When a Si dangling bond (backed by one Ge, one O and one Si) near the interface of HfO2/SiO2 on Si0.75Ge0.25(001) strained to Si (0.6 Å into the Si0.75Ge0.25 from interface 1, the upper (001) face of Si0.75Ge0.25 against SiO2, total charge -1, reaction: Si-H + H in a bond of the channel → bare Si + H2) is calculated with hybrid DFT (HSE06) (remark: one path at one site in one model; the bonds that change differ from those named; an end point may not be fully relaxed; more than one step, with one saddle converged; this method missed its lab check), the energy of the transition state relative to the neutral dangling bond alone, H2 in the gas and an electron at the conduction edge of Si0.75Ge0.25 is 1.14 eV.